epsilon-bismuth trioxide [#56], -3% isotropic strain within the (100) plane by DFT (PBEsol) → energy relative to the unstrained cell 9.717 meV/atom, mean in-plane stress, positive in tension -3.037 GPa